First-principles data

Task: estimate the DFT-r2SCAN result for an ordered alloy with C on 1 of 16 Si sites in Si (Fd-3m) (neutral Si15C cell of symmetry F-43m, in tension along [111], other stresses relaxed) (remark: the structure may change to another form before the highest stress).
Answer: volume change (at 20% tensile strain) 15.7 %, volume change (at 22.5% tensile strain) 17.8 % and volume change (at 25% tensile strain) 20.0 %

Task: estimate the DFT-r2SCAN result for Ge (Fd-3m) (in uniaxial strain normal to (100), lateral lattice held).
Answer: volume change (at 36% tensile strain) 36.0 % and volume change (at 39% tensile strain) 39.0 %